Computed values

HfCl4 adsorbed on a full inhibitor layer of iodoethane (bound by EtI → C2H4* + I* + ½ H2; 2.5 per nm²) on clean Ru(0001) (1.57 nm² of surface per supercell) was studied in transition-state theory on r2SCAN+rVV10 (remark: not checked against measurements; the inhibitors move aside, over an unknown barrier; with estimated vibrations), where its Arrhenius activation energy of molecular desorption (250 °C) equals 0.52 eV, its log10 of the prefactor of molecular desorption in s⁻¹ (250 °C) equals 17.6, its log10 of the rate constant of molecular desorption in s⁻¹ (150 °C) equals 11.4 and its log10 of the rate constant of molecular desorption in s⁻¹ (250 °C) equals 12.6.

Within transition-state theory on rev-vdW-DF2//r2SCAN+rVV10, Mo(CO)6 adsorbed on a full inhibitor layer of butyl(dimethylamino)dimethylsilane (bound by SiMe2(nBu)(NMe2) → SiC8H20N* + ½ H2; 2.0 per nm²), less one molecule per cell, on clean W(110) (1.48 nm² of surface per supercell) (remark: not checked against measurements; its electronic state is in doubt; with estimated vibrations) is found to have a Arrhenius activation energy of molecular desorption (250 °C) of 0.38 eV, a log10 of the rate constant of molecular desorption in s⁻¹ (150 °C) of 11.9 and a log10 of the rate constant of molecular desorption in s⁻¹ (250 °C) of 12.8.

Within transition-state theory on r2SCAN+rVV10, HfI4 adsorbed on bare C54-TiSi2(001) (1.57 nm² cell) (remark: not checked against measurements; the slab has a lower form) is found to have a Arrhenius activation energy of molecular desorption (250 °C) of 4.73 eV, a log10 of the prefactor of molecular desorption in s⁻¹ (250 °C) of 18.7, a log10 of the rate constant of molecular desorption in s⁻¹ (150 °C) of -37.6, a log10 of the rate constant of molecular desorption in s⁻¹ (250 °C) of -26.8, a log10 of the rate constant of molecular desorption in s⁻¹ (350 °C) of -19.5 and a log10 of the rate constant of molecular desorption in s⁻¹ (450 °C) of -14.3.

2,2,6,6-tetramethyl-3,5-heptanedione (enol) adsorbed on amorphous Al₂O₃ film surface with an areal OH density of 7.2/nm² (2.22 nm² of surface per supercell) was studied in transition-state theory on HSE06-D3(BJ)//r2SCAN+rVV10 (remark: not checked against measurements; one patch of a glass that a learned potential made; the slab has a lower form), where its Arrhenius activation energy of molecular desorption (250 °C) equals 1.33 eV, its log10 of the rate constant of molecular desorption in s⁻¹ (150 °C) equals 2.9, its log10 of the rate constant of molecular desorption in s⁻¹ (250 °C) equals 6.0, its log10 of the rate constant of molecular desorption in s⁻¹ (350 °C) equals 8.0 and its log10 of the rate constant of molecular desorption in s⁻¹ (450 °C) equals 9.5.